{"compound": "Si", "space_group": "Fd-3m", "system": "interstitial Zn at the perfect 60° dislocation, Burgers vector 1/2⟨110⟩, line along ⟨110⟩, glide plane (111), core structure: glide set, with a 5/7 ring and its core atoms paired along the line, one defect per 15.4 Å of line", "method": "HSE06 on r2SCAN geometries", "remark": "the same calculation in r2SCAN missed its lab check", "dislocation binding energy for a Fermi level 0.23 eV above the valence band maximum, positive if attractive [eV]": 1.11, "dislocation binding energy for a Fermi level 0.73 eV above the valence band maximum, positive if attractive [eV]": 1.72}
{"compound": "boron arsenide", "space_group": "F4̄3m, cubic", "system": "B-site Au at the 30° As-core Shockley partial, Burgers vector 1/6⟨112⟩, line along ⟨110⟩, glide plane (111), core structure: glide set, with its core atoms paired along the line, one defect per 13.5 Å of line", "method": "r²SCAN", "remark": "this method missed its lab check in Si", "Eb to the dislocation (q = 0, Eb > 0 attractive) [eV]": 2.14, "Eb to the dislocation (q = -1, Eb > 0 attractive) [eV]": 2.00, "Eb to the dislocation (q = -2, Eb > 0 attractive) [eV]": 2.46}
{"compound": "GaAs", "space_group": "F-43m", "system": "interstitial Li at the As core of the 30° Shockley partial, Burgers vector 1/6⟨112⟩, line along ⟨110⟩, glide plane (111), core structure: glide set, with its core atoms paired along the line, one defect per 16.0 Å of line", "method": "HSE06 on r2SCAN geometries", "remark": "the same calculation in r2SCAN missed its lab check in Si; includes the potential of a charged line, which depends on the cell", "binding energy to the dislocation (positive = attractive) for a mid-gap Fermi level, charge state -1 at the core and +1 in the bulk [eV]": 0.45, "Eb to the dislocation (q = +1, Eb > 0 attractive) [eV]": -0.05}
{"compound": "SiC", "space_group": "F-43m", "system": "Be on Si's site at the C core of the Lomer edge dislocation, Burgers vector 1/2⟨110⟩, line along ⟨110⟩, glide plane (001), core structure: 5/7 ring, one defect per 12.3 Å of line", "method": "r²SCAN", "remark": "this method missed its lab check in Si; the crystal between the cell's cores is strongly sheared", "dislocation binding energy for a Fermi level 0.34 eV above the valence band maximum, positive if attractive [eV]": 1.58, "dislocation binding energy for a Fermi level 1.66 eV above the valence band maximum, positive if attractive [eV]": 0.96}
{"compound": "gallium antimonide", "space_group": "F4̄3m, cubic", "system": "Sb-site Te at the 30° Ga-core Shockley partial, Burgers vector 1/6⟨112⟩, line along ⟨110⟩, glide plane (111), core structure: glide set, with its core atoms paired along the line, one defect per 17.3 Å of line", "method": "HSE06 on r2SCAN geometries", "remark": "the same calculation in r2SCAN missed its lab check in Si; includes the potential of a charged line, which depends on the cell; an electronic state is unsure", "Eb to the dislocation (q = +1, Eb > 0 attractive) [eV]": 0.30}